Calculated properties

Task: estimate the PET-OMat-S (machine-learned potential) result for MoTi3Si4 [No. 25] (remark: without LO-TO splitting).
Answer: highest-frequency Γ mode without LO–TO splitting 424 cm^-1

Task: estimate the r2SCAN+D3(BJ)-ATM result for ZnS [R3m] (+3% biaxial strain in the (0001) plane).
Answer: strain energy per atom 17.00 meV per atom and average in-plane stress (tensile positive) 4.499 GPa

Q: What does DFT-PBEsol give for MgCdPd3Si [No. 160]?
A: The atomic volume is 15.9 Å³/atom.

Q: What does HSEsol give for Cs2KMoBr3F3 [No. 42]?
A: The magnetic moment is 0.30 Bohr magnetons per atom.